With r2SCAN meta-GGA, we obtain for ZnCr<sub>2</sub>O<sub>2</sub>Se<sub>2</sub> (Cm) a largest spin moment on one atom of 2.583 μB.
Calculations on a lead atom occupying an yttrium lattice site in Na<sub>3</sub>CaYSe<sub>4</sub> (P-43m) (1 of 4 replaced) with GGA-PBEsol yield a net spin moment of the cell of 1 μB and a largest spin moment on one atom of 0.123 μB.
With r2SCAN meta-GGA, we obtain for a (001) film of MgS (about 10 Å thick, with Zn for the outermost Mg) an ionization energy of 5.9 eV.
Calculations on Nb<sub>2</sub>ZrTiO<sub>8</sub> (Pm) with MACE-MPA-0 (machine-learned potential) yield an elastic Debye temperature of 476.4 K.